Simulation summary

Calculations on CuCo (P-6m2) ((11-20)-plane biaxial strain: -2.4%) with SevenNet-l3i5 (machine-learned potential) yield a strain energy of 12.22 meV/atom and a ⟨σ∥⟩ (tension positive) of -6.651 GPa.
With MACE-MPA-0 (machine-learned potential), we obtain for Al₂PAs (R-3m) ((0001)-plane biaxial strain: +1%) a strain energy of 1.600 meV/atom and a ⟨σ∥⟩ (tension positive) of 1.474 GPa.
With DFT (PBE), we obtain for Sc₂GeSiO₇ (Cm) ((001)-plane biaxial strain: +1.6%) (remark: doubtful: it includes the strain energy of another functional's geometry) a strain energy of -2.881 meV/atom.
With rVV10, we obtain for a sheet of GeSb2Se2Te2 (+2% uniaxial strain in its plane, at right angles to a shortest lattice vector, other dimensions held) a strain energy of 2.171 meV/atom and a uniaxial membrane stress (negative in compression) of 1.585 N/m.
With MACE-MPA-0+D3(BJ) (machine-learned potential), we obtain for Rb₂GeS₃ (C2/m) (+1% biaxial strain parallel to (100), zero out-of-plane strain) a strain energy of 0.794 meV/atom and a ⟨σ∥⟩ (tension positive) of 0.404 GPa.
With SevenNet-0 (machine-learned potential), we obtain for TiCaO₂Te (P3m1) (shear strain of +4.5% between the [0001] and [1-100] directions) a strain energy of 3.522 meV/atom and a shearing stress of 1.524 GPa.
Calculations on a sheet of InTe (+2% biaxial strain in its plane) with PW91 yield a strain energy of 4.232 meV/atom and a mean in-plane 2D stress (positive = tensile) of 0.986 N/m.
Calculations on Cd₃Se₂Te (P3m1) ((0001)-plane biaxial strain: +2%) with DFT (LDA) yield a strain energy of 5.967 meV/atom and a ⟨σ∥⟩ (tension positive) of 1.609 GPa.
With DFT (PBEsol), we obtain for BeLiP (P4/nmm) ((001)-plane biaxial strain: +1.5%) a strain energy of 2.978 meV/atom and a ⟨σ∥⟩ (tension positive) of 2.456 GPa.
Calculations on WMoS2Se2 (Pm) (+1% biaxial strain in the (001) plane) with hybrid DFT (HSE06) (remark: doubtful: it includes the strain energy of another functional's geometry) yield a strain energy of 1.919 meV/atom.
With PET-MAD-S 1.6 (machine-learned potential), we obtain for B₂AlP₂As (P3m1) (uniaxial [0001] strain of -1.2%) a strain energy of 2.005 meV/atom and a uniaxial tensile stress (negative in compression) of -3.541 GPa.
With MACE-MPA-0+D3(BJ) (machine-learned potential), we obtain for hexagonal cadmium telluride (uniaxial [0001] strain of -1%) a strain energy of 0.544 meV/atom and a uniaxial tensile stress (negative in compression) of -0.493 GPa.